First-principles data

Li2IBr (No. 122) | HSE06 hybrid DFT | theoretical band gap: 5.5 eV